Calculated properties

ordered Cd0.6Hg0.4Se0.8Te0.2 (space group R3m); HSE; computed direct gap Eg,dir 0.290 eV
BiO2 (space group C2/c), (100) in-plane biaxial strain of +1.5%; r²SCAN; hole conductivity effective mass (directional harmonic mean) 2.031 mₑ; total energy per atom referenced to zero strain 3.113 meV atom⁻¹; average in-plane stress (σxx + σyy)/2 (tensile > 0) 2.637 GPa
Hf2Ni2GaBi (space group P-4m2); PET-OMat-S+D3(BJ) (machine-learned potential); ΔEf -0.5 eV atom⁻¹
Ca2Si3O8 (space group C2/m), on the lattice of Ca2Ge3O8; HSE; computed electronic band gap 5.6 eV
GaO (space group P4_12_12); HSE; computed electronic band gap 4.9 eV
Hf5Ga2N3 (space group R-3m); r²SCAN; ΔEf -1.4 eV atom⁻¹
Nb6CoRh (space group P-4m2); GGA-PBEsol; density 9.209 g/cm3; average nearest-neighbor distance ⟨dNN⟩ 2.595 angstrom; lattice parameter a 5.062 angstrom; c 10.13 angstrom; average distance from the Nb site to its first coordination shell 2.890 angstrom
N (space group P2_1), under 1 GPa; r²SCAN+D3(BJ); V/N 17 A^3/atom
Na2MgZrSeS3 (space group P1); PET-OMAD-S (machine-learned potential); polycrystalline shear wave velocity 2.943 km s⁻¹; Debye temperature from elastic wave velocities 355.4 K
SnIBr2 (space group C2/m), -2% biaxial strain in the (001) plane; r²SCANh; computed electronic band gap 2.9 eV
2H-AlP; GFN1-xTB (tight binding); V/N 22 A^3/atom
Ba2WCuO6 (space group I4/mmm), (001) plane strained biaxially by +2%, remaining dimensions unchanged; HSE; maximum spin magnetic moment on a single atom 0.781 Bohr magnetons